| formula | case | method | Hirshfeld spin population on the trimethylsiloxo ligand |
|---|---|---|---|
| gaseous PCl2(OSiMe3)⁻ | doublet, anion of: dichloro(trimethylsiloxy)phosphine | ωB97X-D3(BJ) | 0.13 |
| gaseous SnMe3(OSiMe3)⁺ | doublet, cation of: trimethyl(trimethylsiloxo)tin | ωB97X-D3(BJ) | 1 |